First-principles data

Q: What does HSE06 give for ScInO3 (P2/m)?
A: The computed band gap is 3.1 eV.

Q: What does HSE06 give for Pt4MgGa5 (Cm)?
A: The computed band gap is 0.0 eV.

Task: estimate the r2SCAN result for Y3CuSe6 (#2) (+1% uniaxial strain along [001]).
Answer: computed band gap 0.0 eV

Task: estimate the LDA result for Ni4In3Sn2Sb (#156).
Answer: computed band gap 0.0 eV

Q: What does HSE06 give for Zr2Pt2Te3Se5 (Pm) (-0.8% uniaxial strain along [010])?
A: The computed band gap is 0.0 eV.

Q: What does HSE06 give for V2CS (#194)?
A: The computed band gap is 0.0 eV.

Q: What does EV93 give for Pb4Cd2TeSSe4 (#5) (+1.6% biaxial strain in the (100) plane)?
A: The computed band gap is 0.8 eV.

Task: estimate the HSE06 result for ZrSnS2Se2 (#12) (remark: doubtful).
Answer: computed band gap 0.2 eV

Task: estimate the LDA result for Nb2C (diniobium carbide) (#164) (+2% biaxial strain in the (11-20) plane).
Answer: computed band gap 0.0 eV
Measurements on unstrained NbC0.5 (alloy, orthorhombic) find a band gap of 0 eV (a metal, no gap).

Q: What does r2SCAN-L give for NbMo2S3Se3 (#156) (+0.5% uniaxial strain along [1-100])?
A: The computed band gap is 0.0 eV.

Q: What does HSE06 give for LiErS2 (R-3m)?
A: The computed band gap is 2.7 eV.

Q: What does DD-PBE0 give for C16H8N2 (#2) (at 3 GPa)?
A: The computed band gap is 2.6 eV.